Calculated properties

Calculations on the dissociation of gaseous Ru(C2H4)(CO) into Ru(C2H4) and CO with ωB97M-V//ωB97X-D3(BJ) (remark: not checked against measurements; unsure, as CCSD(T) disagrees; a ground state's spin is unsure) yield a D_0 of 1.66 eV. Calculations on antipolar orthorhombic (Pbca) Hf0.5Zr0.5O2 with Ca on 3.12% of the cation sites and compensating vacancies on 1.56% of the O sites (clamped to the polar phase's (111) plane at -1% biaxial strain, in its own lowest orientation, one quasi-random Zr16Hf15CaO63 cell) with r2SCAN+rVV10 yield a cell volume divided by the number of cation sites of 33.21 Å3 and a σ∥ (mean in-plane stress, tensile positive) of -2.8 GPa. Calculations on SiCl4 adsorbed on bare anatase TiO2(101) (coverage 0.86 per nm², reacted: split into SiCl3 (on O and Ti) and Cl (on Ti), 1 Si-Cl bond opened) with HSE06-D3//r2SCAN+rVV10 (remark: not checked against measurements; other products may be lower) yield a reactive adsorption energy relative to the gas-phase molecule (negative = exothermic) of -1.81 eV. With r2SCAN+rVV10//rev-vdW-DF2, we obtain for the reaction W(N(CH3)2)2* + H* → W(N(CH3)2)* + HN(CH3)2* on W(110) (remark: the same calculation in rev-vdW-DF2 missed its lab check; no saddle was found on the path) a maximum energy along the proposed reaction path, relative to the separately adsorbed reactants of 2.32 eV. Calculations on a neutral O atom interacting with a neutral F atom in vacuum (lowest-energy state found, classical scattering from the repulsive branch, as a function of c.m. collision energy) with scalar-relativistic ωB97M-V (remark: not checked against measurements; the basis may hold a barely bound electron too tightly) yield a diffusion cross section at 100 eV of 1.32 Å², a diffusion cross section at 300 eV of 0.750 Å², a diffusion cross section at 1000 eV of 0.324 Å² and a diffusion cross section at 3000 eV of 0.114 Å². Calculations on the gas-phase reaction Sn(OtBu)2 → Sn(OtBu) + OtBu with a collision-limit estimate on CCSD(T)//PBE0-D3(BJ) (remark: not checked against measurements) yield a maximum possible log10 k∞ at 200 °C, k∞ in s⁻¹ of -19.3, a maximum possible log10 k∞ at 300 °C, k∞ in s⁻¹ of -12.4 and a maximum possible log10 k∞ at 400 °C, k∞ in s⁻¹ of -7.6. With r2SCAN on r2SCAN+rVV10 geometries, we obtain for a Si atom (bonded to 2 F, and to O of the surface) of intact adsorbed SiF2 on a-Al2O3 with OH coverage of 7.2 nm⁻² (surface concentration Γ = 0.90 nm⁻²) (remark: one small patch, and a learned potential made the glass; the surface is metastable, as it has a lower form; a bond of the surface opens) a ground-state Bader charge of Si of 1.74 e, a Bader charge of Si with the core hole (hole charge included) of 2.18 e and an adsorbate Bader electron gain in the core-hole state (overstates charge transfer) of 0.28. With r2SCAN, we obtain for an O atom (bonded to 3 In; 3.46 Å from the defect) at interstitial H (charge -1; as H on metal; nearest metals In at 1.8 Å, In at 1.9 Å, Zn at 2.9 Å, In at 3.0 Å and Zn at 3.4 Å) in amorphous In-Zn-O with In:Zn = 2:1 (remark: such values missed their lab check; a learned potential made the glass; usually not the lowest form at this charge) an electric quadrupole coupling constant C_Q of the O-17 nucleus of 5.16 MHz and an asymmetry ηQ of the quadrupole coupling tensor of 0.10. Calculations on wurtzite AlN with Sc on 27.1% of the cation sites (stress-free, one quasi-random Al35Sc13N48 cell, uniform polarization reversal through the layered hexagonal structure) with HSE06 on r2SCAN+rVV10 geometries (remark: not checked against measurements) yield a polarisation switching barrier of 105.4 meV per formula unit. Calculations on an interstitial O2 molecule in amorphous In-Ga oxide (In:Ga = 3:1) (at a site beside a void where it rests at charge 0 as a triplet O2 molecule, with O bonded to no metal, and O bonded to In at 2.49 Å) with r2SCAN (remark: a learned potential made the glass; not checked against measurements, and a related check on crystals missed; one site in one model; in a larger cell the conduction band may take its electrons) yield a correlation energy U including structural relaxation of 0.24 eV. Calculations on the reaction Si-N + CH3OH → Si-OCH3 + H-N of one molecule with one Si-N bond in hydrogenated amorphous silicon carbonitride (a-SiCN:H, 39 at.% H, Si36N22C28H54 cell) (one site selected as typical, initial bond length 1.77 Å, attacked Si linked to 1 N and 3 C, leaving-group N to 3 Si at 113° and 119° to the bond being broken) with r2SCAN+rVV10 (remark: the glass is a bond-switching model) yield a change in zero-point energy on forming the prereaction complex from the gas-phase molecule and the empty glass of 0.05 eV, a ZPE correction to the TS energy (relative to the gas-phase molecule and the empty glass) of -0.08 eV and a change in zero-point energy on reaction (from the free molecule and the empty glass) of 0.06 eV. Calculations on V_O in a-In-Ga-Zn-O (In:Ga:Zn = 1:3:6) (sample #5, 154 atoms) with HISS + transition-state theory with r2SCAN prefactors (remark: a learned potential made the glass; not checked against measurements) yield a log10 of the defect diffusion coefficient in cm²/s for charge state +2 at 100 °C of -25.1, a log10 of the defect diffusion coefficient in cm²/s for charge state +2 at 200 °C of -19.9, a log10 of the defect diffusion coefficient in cm²/s for charge state +2 at 300 °C of -16.5 and a log10 of the defect diffusion coefficient in cm²/s for charge state +2 at 400 °C of -14.2.